Computed values

HfZrSe3Te (space group Pm), neutral Se-on-Te antisite (next to 1 Hf and 2 Zr), 24-atom cell, from the pure elements by r2SCAN+D3(BJ) → formation energy -0.82 eV
ordered Zr2.5Ti2.5Ge3 (space group Amm2, no. 38), neutral missing titanium atom (5-fold site), relative to the pure elements, supercell of 32 atoms by DFT-PBEsol → formation energy 3.08 eV
Al8Rh2Ir (space group P1, no. 1), neutral missing aluminum atom (site 6 of 8), relative to the pure elements, supercell of 33 atoms by DFT-PBEsol → formation energy 1.40 eV
AlSbSe4 (space group C2/m), neutral Al vacancy, 36-atom cell, from the pure elements by optB88-vdW (remark: doubtful: it includes the strain energy of another functional's geometry) → formation energy 3.22 eV
Fe12Sc (space group Immm, no. 71), neutral missing iron atom (site 2 of 3), 26-atom supercell, Fe-rich conditions by DFT (r2SCAN) → formation energy 2.05 eV
GaPdLaN (space group P4/nmm, no. 129), neutral gallium-on-palladium antisite defect, relative to the pure elements, supercell of 32 atoms by r2SCAN+SOC → formation energy 0.69 eV
CuZn2P2O8 (space group P-1), neutral O vacancy (site 3 of 4), 26-atom cell, from the pure elements by DFT-PBEsol → formation energy 4.42 eV
Bi2Te3, neutral missing tellurium atom (site 3 of 3) in a sheet, 30-atom supercell, Bi-rich conditions by DFT-PBEsol → formation energy 0.97 eV
InGa3Al2N6 (space group P2), neutral N vacancy (next to 1 Al, 2 Ga and 1 In), 24-atom cell, from the pure elements by DFT (r2SCAN) → formation energy 3.68 eV
Cu2Sc6O (space group P2_1/c, no. 14), neutral missing scandium atom (site 2 of 3), relative to the pure elements, supercell of 36 atoms by hybrid DFT (HSE06) (remark: doubtful: it includes the strain energy of another functional's geometry) → formation energy 2.31 eV
double perovskite Ca2FeOsO6 (space group P21/c), neutral F interstitial, 40-atom cell, from the pure elements by r2SCAN+rVV10 (remark: doubtful: the cells may be in different spin or electronic states, so their differences needn't come from the stated change) → formation energy -1.30 eV
VWNb3C5 (space group R3m, no. 160), neutral missing carbon atom (site 5 of 5), relative to the pure elements, supercell of 40 atoms by r2SCAN-L (remark: doubtful: it includes the strain energy of another functional's geometry) → formation energy -0.44 eV
Mo7V2 (space group P-3m1, no. 164), neutral molybdenum-on-vanadium antisite defect, 36-atom supercell, Mo-rich conditions by DFT (r2SCAN) → formation energy -0.09 eV
MoPAs (space group C2/m), neutral Mo-on-As antisite, 36-atom cell, from the pure elements by DFT (LDA) (remark: doubtful: it includes the strain energy of another functional's geometry) → formation energy 2.41 eV
Li3HTeO4 (space group P21/m), neutral Li-on-Te antisite, 36-atom cell, from the pure elements by DFT (r2SCAN) (remark: doubtful: it includes the strain energy of another functional's geometry) → formation energy 4.88 eV
SnIn4Zn3Ba2 (space group P-4m2, no. 115), neutral missing zinc atom (5-fold site), relative to the pure elements, supercell of 30 atoms by hybrid DFT (HSE06) (remark: doubtful: it includes the strain energy of another functional's geometry) → formation energy 0.51 eV